(111) cleavage with S replacing Rh atoms at the fracture plane in metallic rhodium (Rh) (space group #225) (S areal density 4.0 nm⁻², i.e. 1 per 4 in-plane primitive cells, uncharged cell, interlayer spacing 2.19 Å at the cut) was studied in RPBE on rescaled r²SCAN geometries (remark: the same calculation in r2SCAN missed its lab check; may be of another magnetic state), where its change in relaxed ideal work of fracture per S atom (energy at the new surface minus that in the bulk, negative if embrittling) equals -1.55 eV and its change in relaxed work of separation ΔW_sep/W_sep,0 relative to the pure crystal equals -26.5 %.